Simulation summary

We ran HISS on a Ga dangling bond (backed by three As) with Ge in place of the Ga near the interface of Al2O3 on In0.5Ga0.5As(110) (0.8 Å into the In0.5Ga0.5As from interface 2, the lower (110) face of In0.5Ga0.5As against Al2O3) (remark: one site in one model; the same calculation in HSE06 missed its lab check) and found that its +2/+1 CTL relative to the In0.5Ga0.5As VBM is 0.10 eV and its +1/0 CTL relative to the In0.5Ga0.5As VBM is 0.40 eV.
We ran r²SCAN on HSE06 geometries on Ga-site Ir in hexagonal GaN (charge 0, spin 1, about Cs symmetry, nucleus: N with 3 Ga at 1.92 to 1.93 Å and 1 Ir at 2.13 Å, 2.13 Å from the atom with the most spin) (remark: in a test radical the isotropic part was over 25% off the all-electron value) and found that its isotropic ¹⁴N hfcc is 20.6 MHz and its ¹⁴N anisotropic hyperfine constant b (A∥ = a + 2b) is 3.45 MHz.